{"formula": "CaPd3S4", "sg": "Pm-3n", "case": "neutral vacancy on the Ca sublattice (V_Ca), 32-atom cell, from the pure elements", "xc": "MACE-MPA-0 (machine-learned potential)", "formation energy [eV]": 5.21}
{"formula": "Nb3ReSe8", "case": "W-for-Nb substitution (W_Nb) (site 3 of 3) in a sheet, 1 in 9", "xc": "HSEsol", "net spin moment of the cell [μB]": 1, "largest spin moment on one atom [μB]": 0.391}
{"formula": "ZrGe3", "case": "(001) thin film, about 10 Å thick, with Y for the outermost Zr", "xc": "HSE", "computed band gap [eV]": 0.00}
{"formula": "Mg8Ga", "sg": "I4/mmm", "case": "(001) face, 6.6 Å film", "xc": "HSE", "work function [eV]": 3.46}
{"formula": "AlGa2Si3P3", "sg": "Cm", "xc": "PET-OMat-S (machine-learned potential)", "volume [Å³/atom]": 20.8}
{"formula": "InGa5N6", "sg": "C2", "xc": "r²SCAN", "volume [Å³/atom]": 12.1}
{"formula": "NiAg11Sn4", "sg": "Pmm2", "case": "Bi-for-Sn substitution (Bi_Sn) (site 1 of 4), 1 in 8", "xc": "SOGGA", "remark": "doubtful: it includes the strain energy of another functional's geometry", "substitution energy [eV]": 0.58}
{"formula": "K2MgH4", "sg": "I4/mmm", "case": "(001) face, 20.1 Å film", "xc": "LAK", "electron affinity [eV]": 0.47}
{"formula": "Ti4CrPd3", "sg": "P4/mmm", "case": "neutral vacancy on the Pd sublattice (V_Pd) (13-fold site), 32-atom cell", "xc": "r²SCAN", "mean outward shift of the defect site's first shell of neighbours [Å]": -0.047, "largest shift of a host atom [Å]": 0.215}
{"formula": "Ta4Se3S3", "sg": "Pm", "xc": "BEEF-vdW", "volume [Å³/atom]": 19.4}
{"formula": "Fe2PtPdNi2", "sg": "P4/mmm", "xc": "WC", "density of states within about 0.2 eV of the Fermi level [states/eV per atom]": 1.117, "spin polarisation near the Fermi level [%]": -65.16, "largest spin moment on one atom [μB]": 2.855}
{"formula": "BaCo2Si2", "sg": "I4/mmm", "case": "(101) face, 11.1 Å film", "xc": "r²SCAN", "surface energy [J/m2]": 1.46}
{"formula": "YWO4", "sg": "Cmmm", "case": "(010) face, 3.4 Å film", "xc": "LDA", "remark": "doubtful", "work function [eV]": 3.97}
{"formula": "Pb2FeTaO6", "sg": "I4/m", "case": "(100) face, 8.4 Å film", "xc": "r²SCAN+rVV10", "remark": "not the ground state", "electron affinity [eV]": 4.73}
{"formula": "In4Ga2PAs5", "sg": "C2", "case": "Sn-for-In substitution (Sn_In) (next to 3 As and 1 P), 1 in 12", "xc": "MS-B86bl", "remark": "doubtful: it includes the strain energy of another functional's geometry", "substitution energy [eV]": 0.66}
{"formula": "PtCu3Al", "sg": "R3m", "case": "neutral Cu vacancy (next to 3 Al, 6 Cu and 3 Pt), 35-atom cell", "xc": "r²SCAN+SOC", "density of states within about 0.4 eV of the Fermi level [states/eV per atom]": 0.386}
{"formula": "Cs2TlVF6", "case": "(110) thin film, about 13 Å thick", "xc": "r²SCAN", "ionization potential [eV]": 3.71}
{"formula": "Li2CdSiTeSe3", "sg": "Cm", "xc": "GGA-PBEsol", "longitudinal speed of sound in a polycrystal [km/s]": 3.516, "transverse speed of sound in a polycrystal [km/s]": 1.774, "elastic Debye temperature [K]": 203.1}
{"formula": "Cs2SrMgBr6", "sg": "Fm-3m", "xc": "r²SCAN", "lattice constant a [Å]": 11.31}
{"formula": "NaBeP", "sg": "P4/nmm", "case": "(100) face, 5.6 Å film", "xc": "r²SCAN+D4", "electron affinity [eV]": 2.81}
{"formula": "HfZrNbVN4", "sg": "P1", "xc": "r²SCAN", "computed band gap [eV]": 0.00}
{"formula": "CoAl5", "sg": "I4/mcm", "case": "neutral vacancy on the Al sublattice (V_Al) (9-fold site), 24-atom cell", "xc": "r²SCAN", "mean outward shift of the defect site's first shell of neighbours [Å]": -0.125, "largest shift of a host atom [Å]": 1.207}
{"formula": "TaCu2Al", "sg": "P4/mmm", "case": "neutral Al vacancy, 32-atom cell", "xc": "r²SCAN", "density of states within about 0.4 eV of the Fermi level [states/eV per atom]": 0.520}
{"formula": "MnTeMoO6", "case": "S-for-O substitution (S_O) (3-fold site) in a sheet, 1 in 24", "xc": "HSE", "remark": "not the ground state; doubtful", "electron affinity [eV]": 4.59}
{"formula": "antifluorite Rb2O", "case": "(110) face, 4.7 Å film", "xc": "LDA", "electron affinity [eV]": 0.47}
{"formula": "La13Zn2", "sg": "P-1", "case": "neutral vacancy on the Zn sublattice (V_Zn), 30-atom cell, La-rich", "xc": "r²SCAN+D4", "formation energy [eV]": 0.54}
{"formula": "SrNiO3", "sg": "P6_3mc", "xc": "LDA+U", "hole mass (harmonic mean over directions) [m_e]": 1.763}
{"formula": "Ba3TaSn2O9", "sg": "P2/m", "case": "neutral vacancy on the O sublattice (V_O) (site 1 of 4), 30-atom cell", "xc": "GGA-PBEsol", "density of states within about 0.4 eV of the Fermi level [states/eV per atom]": 0.001}
{"formula": "ZrPd6Zn", "sg": "P4/mmm", "case": "neutral Zr vacancy, 32-atom cell", "xc": "optPBE-vdW", "density of states within about 0.4 eV of the Fermi level [states/eV per atom]": 0.785}
{"formula": "Ti2Pt2Se7Te", "sg": "Pm", "case": "Fe-for-Pt substitution (Fe_Pt) (next to 5 Se and 1 Te), 1 in 4", "xc": "r²SCAN+rVV10", "density of states within about 0.4 eV of the Fermi level [states/eV per atom]": 0.376, "spin polarisation near the Fermi level [%]": -5.31, "net spin moment of the cell [μB]": 1.929, "largest spin moment on one atom [μB]": 2.155}
{"formula": "FePtPdNi", "sg": "R3m", "case": "(11-20) face, 8.0 Å film", "xc": "HSE", "magnetic moment [μB/atom]": 1.23}
{"formula": "MgAl2Se4", "sg": "P-42m", "case": "As-for-Se substitution (As_Se), 1 in 16", "xc": "AM05", "computed gap between filled and empty levels [eV]": 0.470}